DFT results

With PET-OMAD-S (machine-learned potential), we obtain for AgSrBa$_{2}$ (#99) a c$_{44}$ of 9.14 GPa, a Poisson's ratio from the Hill-averaged bulk and shear moduli of 0.229, a polycrystalline longitudinal sound velocity of 2.353 km/s, an isotropic aggregate V$_{S}$ of 1.396 km/s and a Debye characteristic temperature from elastic data of 131.5 K.
Calculations on CuPdV$_{2}$ (#123) with MACE-MPA-0 (machine-learned potential) yield a c$_{44}$ of 103.3 GPa, a Poisson's ratio from the Hill-averaged bulk and shear moduli of 0.311, a polycrystalline longitudinal sound velocity of 5.608 km/s, an isotropic aggregate V$_{S}$ of 2.938 km/s and a Debye characteristic temperature from elastic data of 410.6 K.
With PET-OMat-S (machine-learned potential), we obtain for Ti3Pt3Pb2Si (P3m1) a c$_{44}$ of 52.03 GPa, a Poisson's ratio from the Hill-averaged bulk and shear moduli of 0.330, a polycrystalline longitudinal sound velocity of 4.376 km/s, an isotropic aggregate V$_{S}$ of 2.206 km/s and a Debye characteristic temperature from elastic data of 272.2 K.
With GGA-PBEsol, we obtain for AlGa$_{3}$InAs$_{5}$ (#160) a c$_{44}$ of 33.01 GPa, a Poisson's ratio from the Hill-averaged bulk and shear moduli of 0.262, a theoretical Vickers hardness (H$_{v}$, empirical model) of 5.627 GPa, a polycrystalline longitudinal sound velocity of 4.773 km/s, an isotropic aggregate V$_{S}$ of 2.712 km/s and a Debye characteristic temperature from elastic data of 312.1 K.
Calculations on AlIn$_{2}$Zr$_{3}$ (#123) with PET-OMat-S (machine-learned potential) yield a c$_{44}$ of 74.92 GPa, a Poisson's ratio from the Hill-averaged bulk and shear moduli of 0.290, a polycrystalline longitudinal sound velocity of 4.749 km/s, an isotropic aggregate V$_{S}$ of 2.583 km/s and a Debye characteristic temperature from elastic data of 309.8 K.
Calculations on CoMn$_{3}$ (#221) with GGA-PBEsol (remark: doubtful) yield a c$_{44}$ of 232.4 GPa, a Poisson's ratio from the Hill-averaged bulk and shear moduli of 0.289, a polycrystalline longitudinal sound velocity of 7.494 km/s, an isotropic aggregate V$_{S}$ of 4.085 km/s and a Debye characteristic temperature from elastic data of 626.3 K.
Calculations on GaBP2 (P-4m2) with PET-OMAD-S (machine-learned potential) yield a c$_{44}$ of 86.84 GPa, a Poisson's ratio from the Hill-averaged bulk and shear moduli of 0.245, a theoretical Vickers hardness (H$_{v}$, empirical model) of 10.67 GPa, a polycrystalline longitudinal sound velocity of 7.378 km/s, an isotropic aggregate V$_{S}$ of 4.290 km/s and a Debye characteristic temperature from elastic data of 569.5 K.
With PET-OMAD-S (machine-learned potential), we obtain for RbLiS (P4/nmm) a c$_{44}$ of 13.78 GPa, a Poisson's ratio from the Hill-averaged bulk and shear moduli of 0.227, a polycrystalline longitudinal sound velocity of 4.056 km/s, an isotropic aggregate V$_{S}$ of 2.412 km/s and a Debye characteristic temperature from elastic data of 280.1 K.
With r²SCAN, we obtain for SnIrSc (#216) a c$_{44}$ of 34.76 GPa, a Poisson's ratio from the Hill-averaged bulk and shear moduli of 0.358, a polycrystalline longitudinal sound velocity of 4.414 km/s, an isotropic aggregate V$_{S}$ of 2.075 km/s and a Debye characteristic temperature from elastic data of 250.9 K.
Calculations on K$_{2}$CsOCl (#127) with SevenNet-l3i5 (machine-learned potential) yield a c$_{44}$ of 6.80 GPa, a Poisson's ratio from the Hill-averaged bulk and shear moduli of 0.237, a polycrystalline longitudinal sound velocity of 3.233 km/s, an isotropic aggregate V$_{S}$ of 1.897 km/s and a Debye characteristic temperature from elastic data of 197.9 K.
With PET-MAD-S 1.6 (machine-learned potential), we obtain for PbGe$_{3}$ (#160) a c$_{44}$ of 23.32 GPa, a Poisson's ratio from the Hill-averaged bulk and shear moduli of 0.288, a polycrystalline longitudinal sound velocity of 3.653 km/s, an isotropic aggregate V$_{S}$ of 1.995 km/s and a Debye characteristic temperature from elastic data of 219.0 K.
With PET-OMAD-S (machine-learned potential), we obtain for LuIn3GaN5 (R3m) a c$_{44}$ of 35.47 GPa, a Poisson's ratio from the Hill-averaged bulk and shear moduli of 0.343, a polycrystalline longitudinal sound velocity of 5.186 km/s, an isotropic aggregate V$_{S}$ of 2.538 km/s and a Debye characteristic temperature from elastic data of 345.5 K.
With GGA-PBEsol, we obtain for hexagonal BiK$_{3}$ (#194) a c$_{44}$ of 4.45 GPa, a Poisson's ratio from the Hill-averaged bulk and shear moduli of 0.286, a polycrystalline longitudinal sound velocity of 2.522 km/s, an isotropic aggregate V$_{S}$ of 1.381 km/s and a Debye characteristic temperature from elastic data of 129.8 K.
Calculations on Al$_{2}$ScLuO$_{6}$ (#146) with GGA-PBEsol yield a c$_{44}$ of 100.6 GPa, a maximum zone-centre vibrational frequency of the computational cell of 717.2 cm^-1, a mixing energy relative to LuSc$_{3}$O$_{6}$ and LuAl$_{3}$O$_{6}$ in the R3 structure of -20.46 meV atom⁻¹, a Poisson's ratio from the Hill-averaged bulk and shear moduli of 0.258, a polycrystalline longitudinal sound velocity of 7.071 km/s and an isotropic aggregate V$_{S}$ of 4.037 km/s.
With SevenNet-0 (machine-learned potential), we obtain for Li$_{4}$OI$_{2}$ (#139) a c$_{44}$ of 4.69 GPa, a Poisson's ratio from the Hill-averaged bulk and shear moduli of 0.168, a polycrystalline longitudinal sound velocity of 2.285 km/s, an isotropic aggregate V$_{S}$ of 1.444 km/s and a Debye characteristic temperature from elastic data of 174.6 K.
Calculations on Pd$_{3}$Si (#221) with GGA-PBEsol yield a c$_{44}$ of 94.05 GPa, a Poisson's ratio from the Hill-averaged bulk and shear moduli of 0.338, a polycrystalline longitudinal sound velocity of 5.465 km/s, an isotropic aggregate V$_{S}$ of 2.705 km/s and a Debye characteristic temperature from elastic data of 374.4 K.
With PET-OMAD-S (machine-learned potential), we obtain for AlTa$_{3}$B$_{8}$ (#191) a c$_{44}$ of 80.47 GPa, a Poisson's ratio from the Hill-averaged bulk and shear moduli of 0.264, a polycrystalline longitudinal sound velocity of 6.361 km/s, an isotropic aggregate V$_{S}$ of 3.604 km/s and a Debye characteristic temperature from elastic data of 575.2 K.
Calculations on La2Tl2SSe3 (P3m1) with PET-OMAD-S (machine-learned potential) yield a c$_{44}$ of 18.92 GPa, a Poisson's ratio from the Hill-averaged bulk and shear moduli of 0.395, a polycrystalline longitudinal sound velocity of 2.741 km/s, an isotropic aggregate V$_{S}$ of 1.144 km/s and a Debye characteristic temperature from elastic data of 124.0 K.
With Stillinger-Weber (force field), we obtain for Hg$_{4}$CdS$_{4}$Se (#160) a c$_{44}$ of 23.05 GPa, a Poisson's ratio from the Hill-averaged bulk and shear moduli of 0.325, a polycrystalline longitudinal sound velocity of 3.686 km/s, an isotropic aggregate V$_{S}$ of 1.878 km/s and a Debye characteristic temperature from elastic data of 212.6 K.
Calculations on Hg$_{2}$SiGeP$_{4}$ (#82) with PET-OMat-S (machine-learned potential) yield a c$_{44}$ of 50.13 GPa, a Poisson's ratio from the Hill-averaged bulk and shear moduli of 0.272, a polycrystalline longitudinal sound velocity of 4.535 km/s, an isotropic aggregate V$_{S}$ of 2.538 km/s and a Debye characteristic temperature from elastic data of 298.2 K.
With MACE-MPA-0 (machine-learned potential), we obtain for FeLa$_{2}$NaO$_{6}$ (#148) a c$_{44}$ of 27.12 GPa, a Poisson's ratio from the Hill-averaged bulk and shear moduli of 0.371, a polycrystalline longitudinal sound velocity of 4.602 km/s, an isotropic aggregate V$_{S}$ of 2.085 km/s and a Debye characteristic temperature from elastic data of 298.2 K.
With SevenNet-0 (machine-learned potential), we obtain for SnCuSc$_{2}$ (#123) (remark: doubtful: it relaxed to a cell whose proportions differ from the given one's by over 8%) a c$_{44}$ of 16.66 GPa, a Poisson's ratio from the Hill-averaged bulk and shear moduli of 0.421, a polycrystalline longitudinal sound velocity of 4.267 km/s, an isotropic aggregate V$_{S}$ of 1.571 km/s and a Debye characteristic temperature from elastic data of 194.9 K.
Calculations on RbKBaSrBr6 (R3) with PET-OMAD-S+D3(BJ) (machine-learned potential) yield a c$_{44}$ of 13.77 GPa, a Poisson's ratio from the Hill-averaged bulk and shear moduli of 0.302, a polycrystalline longitudinal sound velocity of 2.911 km/s, an isotropic aggregate V$_{S}$ of 1.551 km/s and a Debye characteristic temperature from elastic data of 153.1 K.
With vdW-DF-cx, we obtain for CaLaAuIn (F-43m) a c$_{44}$ of 29.60 GPa, a Poisson's ratio from the Hill-averaged bulk and shear moduli of 0.343, a polycrystalline longitudinal sound velocity of 3.300 km/s, an isotropic aggregate V$_{S}$ of 1.614 km/s and a Debye characteristic temperature from elastic data of 180.9 K.
Calculations on SnMg$_{4}$GeO$_{8}$ (#156) with MACE-MPA-0 (machine-learned potential) yield a c$_{44}$ of 38.21 GPa, a Poisson's ratio from the Hill-averaged bulk and shear moduli of 0.335, a polycrystalline longitudinal sound velocity of 6.114 km/s, an isotropic aggregate V$_{S}$ of 3.049 km/s and a Debye characteristic temperature from elastic data of 444.8 K.
With PET-OMAD-S (machine-learned potential), we obtain for Sc$_{4}$AsS$_{3}$ (#139) a c$_{44}$ of 35.91 GPa, a Poisson's ratio from the Hill-averaged bulk and shear moduli of 0.264, a polycrystalline longitudinal sound velocity of 6.622 km/s, an isotropic aggregate V$_{S}$ of 3.750 km/s and a Debye characteristic temperature from elastic data of 475.8 K.
Calculations on CuNbHf (#129) with PET-OMat-S (machine-learned potential) yield a c$_{44}$ of 40.90 GPa, a Poisson's ratio from the Hill-averaged bulk and shear moduli of 0.343, a polycrystalline longitudinal sound velocity of 4.277 km/s, an isotropic aggregate V$_{S}$ of 2.092 km/s and a Debye characteristic temperature from elastic data of 270.1 K.
With GGA-PBEsol, we obtain for CuAg$_{2}$AsS$_{4}$ (#82) a c$_{44}$ of 21.82 GPa, a Poisson's ratio from the Hill-averaged bulk and shear moduli of 0.384, a polycrystalline longitudinal sound velocity of 4.416 km/s, an isotropic aggregate V$_{S}$ of 1.919 km/s and a Debye characteristic temperature from elastic data of 236.5 K.
With PET-OMat-S (machine-learned potential), we obtain for In$_{2}$BaSb (#99) a c$_{44}$ of 16.81 GPa, a Poisson's ratio from the Hill-averaged bulk and shear moduli of 0.245, a polycrystalline longitudinal sound velocity of 2.642 km/s, an isotropic aggregate V$_{S}$ of 1.534 km/s and a Debye characteristic temperature from elastic data of 155.4 K.
Calculations on Cd3Hg2Zn2Se7 (R3m) with PET-OMat-S (machine-learned potential) yield a c$_{44}$ of 15.32 GPa, a Poisson's ratio from the Hill-averaged bulk and shear moduli of 0.331, a polycrystalline longitudinal sound velocity of 3.382 km/s, an isotropic aggregate V$_{S}$ of 1.699 km/s and a Debye characteristic temperature from elastic data of 186.1 K.
Calculations on Zn$_{5}$CdS$_{4}$Te$_{2}$ (#156) with GGA-PBEsol yield a c$_{44}$ of 21.22 GPa, a Poisson's ratio from the Hill-averaged bulk and shear moduli of 0.318, a polycrystalline longitudinal sound velocity of 4.412 km/s, an isotropic aggregate V$_{S}$ of 2.279 km/s and a Debye characteristic temperature from elastic data of 267.5 K.
With MACE-MPA-0 (machine-learned potential), we obtain for Al$_{2}$Ga$_{3}$Y (#164) a c$_{44}$ of 26.51 GPa, a Poisson's ratio from the Hill-averaged bulk and shear moduli of 0.359, a polycrystalline longitudinal sound velocity of 4.517 km/s, an isotropic aggregate V$_{S}$ of 2.121 km/s and a Debye characteristic temperature from elastic data of 265.8 K.